Computed values

formula & space group & case & theory & average distance d$_{avg}$ from La to the 8 nearest atoms [Å] \\
\hline
LaGdTa$_2$O$_8$ & P$\bar{1}$ & 2 + 2 superlattice & DFT-PBEsol & 2.469 \\